Simulation summary

[PBE] monoclinic ZrO2 (space group P21/c) (remark: doubtful): hole mass (harmonic mean over directions) = 2.574 m_e
[LDA] indium gallium aluminum nitride (In₄Ga₃AlN₈) (space group P4̄, tetragonal), +1% equibiaxial strain in (001): computed smallest direct gap = 0.619 eV
[PBE] titanium tantalum niobium nitride (TiTa₂Nb₂N₅) (space group R3m, rhombohedral), pressure: 12 GPa: density of states within about 0.2 eV of the Fermi level = 0.437 states/eV per atom
[PBE] LaTiO2S (space group P4/mmm), at 2 GPa: density of states within about 0.2 eV of the Fermi level = 0.389 states/eV per atom